Crystal  Symmetry  System  Theory  Result
ordered In0.5Al0.5Sb  P-4m2  +2% equibiaxial strain in (001)  PBEsol  strain-induced change in total energy 4.892 meV atom⁻¹; average in-plane normal stress (+ tensile, − compressive) 1.292 GPa
ordered Cd0.8Hg0.2Te  R3m  +4.5% shear deformation between [11-20] and [0001]  PET-MAD-S 1.6 (machine-learned potential)  strain-induced change in total energy 2.240 meV atom⁻¹; σ_shear 0.481 GPa
rock-salt NbC  -  (110) biaxial strain, ε∥ = +2%, ε⊥ = 0  PET-OMAD-S (machine-learned potential)  strain-induced change in total energy 16.12 meV atom⁻¹; average in-plane normal stress (+ tensile, − compressive) 11.41 GPa
NaHClBr  Cm  (100) biaxial strain, ε∥ = +1.5%, ε⊥ = 0  r2SCAN+D3(BJ)  strain-induced change in total energy 1.257 meV atom⁻¹; average in-plane normal stress (+ tensile, − compressive) 0.509 GPa
SnZrCl6  R-3  under uniaxial strain of +1.6% in the [0001] direction  PET-MAD-S 1.6 (machine-learned potential)  strain-induced change in total energy 0.504 meV atom⁻¹; σ (uniaxial, tension positive) 0.357 GPa
ordered In0.25Ga0.75P0.75Sb0.25  R3m  -0.5% equibiaxial strain in (0001)  SevenNet-0 (machine-learned potential)  strain-induced change in total energy 0.351 meV atom⁻¹; average in-plane normal stress (+ tensile, − compressive) -0.478 GPa
BeZnTe2  R3m  +2.4% equibiaxial strain in (0001)  MACE-MPA-0 (machine-learned potential)  strain-induced change in total energy 10.80 meV atom⁻¹; average in-plane normal stress (+ tensile, − compressive) 2.646 GPa
layered hexagonal MgMoN2  -  (10-10) biaxial strain, ε∥ = -4.5%, ε⊥ = 0  r2SCAN  strain-induced change in total energy 91.75 meV atom⁻¹; average in-plane normal stress (+ tensile, − compressive) -37.18 GPa